a-SiOₓ with x = 1.5 and one extra Ti atom, charge 0 e, most stable site in each amorphous cell, cell-averaged
functional: r2SCAN meta-GGA
remark: not checked against measurements; the glass is a bond-switching model; the glass settled further in some cells
solution energy referenced to bulk Ti: 1.70 eV
formation energy with μ_Ti set to the energy of an isolated Ti atom: -2.95 eV

gas-phase RhCl3···SiH2Cl2 adduct formed prior to ligand exchange to RhHCl2 and SiHCl3, spin singlet
functional: ωB97M-V//ωB97X-D3(BJ)
remark: not checked against measurements; a ground state's spin is unsure
enthalpy minus the summed enthalpies of the isolated reactants, all at 298 K: -63.2 kJ/mol

Si–N bond cleavage by H3PO4 together with H3O⁺ in the silicon nitride cluster model Si(NH2)F2-NHSiH3 in aqueous solution, with 3 extra water molecules treated explicitly, 1 mol L⁻¹ preassembled etchant, via an associative pathway
functional: ωB97M-V/SMD//B3LYP-D4
remark: this method missed its lab check; the vibrations don't confirm a saddle
Gibbs energy of activation Δ‡G for TS1 measured from the isolated reactants (formation of the Si-O bond, 25 °C): 27.0 kJ/mol

the gas-phase protolysis MoH2(O)Cl2 + H2 → MoH3(O)Cl + HCl
functional: PW6B95-D3(BJ)//ωB97X-D3(BJ) (ωB97X-V for some structures)
remark: the same calculation in ωB97M-V missed its lab check on activation energies
enthalpy barrier at 298 K with respect to the free reactants on the singlet potential energy surface: 127.8 kJ/mol

NH2NH on acac-precovered Mo(110) (2.3 acac/nm²), 1.75 nm² cell, acac: acetylacetonate
functional: rev-vdW-DF2
remark: this method missed its lab check on clean surfaces; the layer has a lower arrangement that the search missed; the clean surface's cell may differ in width
ΔE_ads relative to the clean surface (positive = weaker adsorption): 0.42 eV

IrO2 (P4_2/mnm), Rh dopant on an Ir site
functional: RPBE on r²SCAN geometries
remark: not checked against measurements
Rh impurity formation energy, referenced to bulk Rh and bulk Ir: -0.23 eV

diffusion of the Si self-interstitial along the coincidence interface of tetragonal WSi2(110) with Si-terminated 3C-SiC(111), matched at 4:9 surface cells, rotated by 0.2°, SiC strained by -1.7% and -2.5%
functional: DFT (PBEsol)
remark: the same calculation in r2SCAN missed its lab check; an idealized interface
migration barrier in the easiest direction minus the bulk's, plus the segregation energy: -2.86 eV

β-Ga2O3, P dopant on an O site, O site with Ga coordination number 3 and average bond distance 1.87 Å, supercell moment 1 μB for charge +2, 0 μB for charge +1, metastable atomic arrangement for charge +2
functional: HSE06 hybrid DFT
remark: one charge is never the lowest (negative U); the host also self-traps holes; from an extrapolated curve; such barriers missed their lab check, and real ones can be far lower
classical activation energy for hole capture at charge +1, from the CC diagram: 0.00 eV